Crystal & Space group & Method & Magnetic moment [Bohr magnetons per atom] \\
\hline
Ti$_{3}$O$_{3}$N$_{2}$ & Cmcm, no. 63 & r²SCANh & 0.0 \\